DFT results

According to PBEsol ΔSCF on r2SCAN+rVV10 geometries, a surface Ti atom (bonded to H and 8 Si, and to C and Al of the adsorbate; 0.1 Å above the adsorbate-free surface's top heavy atom) beside intact adsorbed AlMe2(OiPr) on pristine C54 TiSi2(001) (coverage 0.64 × 10¹⁴ cm⁻²) (remark: its lab check passed, but had no case like this; the thin slab distorts; the surface is metastable, as it has a lower form; a bond of the surface opens) has a core-level Ti 2p3/2 binding-energy shift (relative to the substrate's own line) of 0.63 eV.
At the r2SCAN+rVV10 level, an M-phase (P21/c) Hf0.5Zr0.5O2 (001) film with 4 layers of metal ions and vacuum on both sides (Hf planes alternating with Zr planes, H2O coverage: 2 per 27 Å² cell on each face) (remark: not checked against measurements; sensitive to the arrangement of H; the k-mesh can miss a band edge) shows an ionisation energy (face with the higher vacuum level) of 6.55 eV, an ionisation energy (face with the lower vacuum level) of 6.37 eV, an electron affinity (face with the higher vacuum level) of 2.09 eV, an electron affinity (face with the lower vacuum level) of 1.91 eV and a computed band gap (counting any surface states) of 4.46 eV.
According to RPBE on rescaled PBEsol geometries, the open [11-2] step on the (111) surface of scandium trialuminide (L12 structure, unreconstructed, one layer high) (remark: the same calculation in r2SCAN+rVV10 missed its lab check) has a ratio of step energies (this one's per length to that of the A step (close-packed, with a square microfacet)) of 1.62.
At the r2SCAN with a full core hole level, an O atom (neighbours Ga at 1.84 Å (which has 4 O), Ga at 1.90 Å (4 O), In at 2.11 Å (4 O); 2.3 Å from the defect) at an O vacancy (charge +2; the missing O was bonded to 1 In and 2 Ga; nearest metals In at 2.5 Å, Ga at 2.6 Å, Ga at 2.8 Å, Zn at 3.3 Å and Zn at 3.3 Å) in amorphous InGaZnO4 with a low mass density of 4.75 g cm⁻³ (broadened by 1 eV, energy scale aligned to the experimental peak of ZnO) (remark: such values missed their lab check; a learned potential made the glass) shows an onset of the O K-edge absorption (where the cross-section reaches 0.25 Mb) of 531.99 eV, a centroid of the O K-edge absorption (over 528 to 548 eV) of 538.63 eV, a peak energy of the O K-edge absorption (1st of 3 peaks) of 534.0 eV, a peak energy of the O K-edge absorption (2nd of 3 peaks) of 535.5 eV and a peak energy of the O K-edge absorption (3rd of 3 peaks) of 538.8 eV.